First-principles data

HSE06 run on Ga2GeO5 [Pnnm] finished: HSE06 conduction-band complexity factor = 1, HSE06 electron effective mass along the lightest direction = 0.31 m0, maximum eigenvalue of the electron effective mass tensor at the HSE06 level = 0.34 m0, smallest HSE06-calculated vertical energy difference between the electron band and the next band near the CB edge = 2.75 eV, assured electron complexity factor (HSE06) = 1, assured electron density-of-states effective mass (HSE06) = 0.32 m0
HSE06 run on CaZnOS [P6_3mc] finished: HSE06 conduction-band complexity factor = 1, HSE06 electron effective mass along the lightest direction = 0.26 m0, maximum eigenvalue of the electron effective mass tensor at the HSE06 level = 0.36 m0, smallest HSE06-calculated vertical energy difference between the electron band and the next band near the CB edge = 0.64 eV, assured electron complexity factor (HSE06) = 1, assured electron density-of-states effective mass (HSE06) = 0.28 m0
HSE06 run on ordered Mg0.25Zn0.75Se [I-42m] finished: HSE06 conduction-band complexity factor = 1, HSE06 electron effective mass along the lightest direction = 0.16 m0, maximum eigenvalue of the electron effective mass tensor at the HSE06 level = 0.16 m0, smallest HSE06-calculated vertical energy difference between the electron band and the next band near the CB edge = 1.16 eV, assured electron complexity factor (HSE06) = 1, assured electron density-of-states effective mass (HSE06) = 0.16 m0
HSE06 run on zinc-blende ZnS finished: HSE06 conduction-band complexity factor = 1, HSE06 electron effective mass along the lightest direction = 0.21 m0, maximum eigenvalue of the electron effective mass tensor at the HSE06 level = 0.21 m0, assured electron complexity factor (HSE06) = 1, assured electron density-of-states effective mass (HSE06) = 0.20 m0, minimum direct CB1–CB2 splitting near the CBM (HSE06, up to 5 eV) = 4.15 eV
HSE06 run on ordered Mg0.5Zn0.5S [I-42d] finished: HSE06 conduction-band complexity factor = 1, HSE06 electron effective mass along the lightest direction = 0.24 m0, maximum eigenvalue of the electron effective mass tensor at the HSE06 level = 0.24 m0, smallest HSE06-calculated vertical energy difference between the electron band and the next band near the CB edge = 0.56 eV, assured electron complexity factor (HSE06) = 1, assured electron density-of-states effective mass (HSE06) = 0.24 m0
HSE06 run on MgZnSe2 [I-42d] finished: HSE06 conduction-band complexity factor = 1, HSE06 electron effective mass along the lightest direction = 0.18 m0, maximum eigenvalue of the electron effective mass tensor at the HSE06 level = 0.18 m0, smallest HSE06-calculated vertical energy difference between the electron band and the next band near the CB edge = 0.93 eV, assured electron complexity factor (HSE06) = 1, assured electron density-of-states effective mass (HSE06) = 0.18 m0
HSE06 run on ordered Cd0.5Zn0.5GeP2 [I-4] finished: HSE06 conduction-band complexity factor = 2.1, HSE06 electron effective mass along the lightest direction = 0.25 m0, maximum eigenvalue of the electron effective mass tensor at the HSE06 level = 0.29 m0, smallest HSE06-calculated vertical energy difference between the electron band and the next band near the CB edge = 0.22 eV, assured electron complexity factor (HSE06) = 1.2, assured electron density-of-states effective mass (HSE06) = 0.23 m0
HSE06 run on Ge3Te2Se [P-3m1] finished: HSE06 conduction-band complexity factor = 2, HSE06 electron effective mass along the lightest direction = 0.08 m0, maximum eigenvalue of the electron effective mass tensor at the HSE06 level = 0.20 m0, smallest HSE06-calculated vertical energy difference between the electron band and the next band near the CB edge = 0.16 eV, assured electron complexity factor (HSE06) = 1.4, assured electron density-of-states effective mass (HSE06) = 0.11 m0